formula  system  functional  remark  Fermi-contact hyperfine coupling a for silicon-29 [MHz]  ²⁹Si dipolar hyperfine coupling T (A∥ = a_iso + 2T) [MHz]
Si-I  substitutional boron dopant paired with interstitial cobalt (B_Si–Coᵢ), charge 0, spin 1, about C3v symmetry, nucleus: Si with 4 Si at 2.35 to 2.37 Å, 4.4 Å from the atom with the most spin, mean of 6 alike  hybrid DFT (HSE06)  the isotropic part lacks core polarization  -4.27  -0.45